DFT results

rhombohedral Gd4Ca3O9 [R3] / r²SCAN / energy above hull 143 meV/atom / cohesive energy 6.38 eV/atom / density 5.92 g/cm³